| Compound | Symmetry | System | Functional | Result |
|---|---|---|---|---|
| rock-salt TiC | Fm3̄m, #225 | uniaxially strained by +0.5% along [110] | DFT (PBEsol) | density of states within about 0.2 eV of the Fermi level 0.150 states/eV per atom; energy relative to the unstrained cell 0.317 meV/atom; uniaxial stress, positive in tension 2.150 GPa; mean Fermi velocity 5.557 10⁵ m/s |
| Nb-Ir-Ga compound Nb₅IrGa₂ | I4/mmm, #139 | - | r²SCAN+SOC | density of states within about 0.2 eV of the Fermi level 0.877 states/eV per atom |